First-principles data

HfZrO (Pmn21) / r2SCAN / shear modulus 111 GPa / Young's modulus 275 GPa
GaCrF6 (R-3), temperature: 300 / HSE06 / share of the heat-carrying phonons' scattering that is by four-phonon collisions at 300 K by the Boltzmann equation in HSE06 9.9 % / free path beyond which half of the heat is carried at 300 K by the Boltzmann equation in HSE06 17.9 nm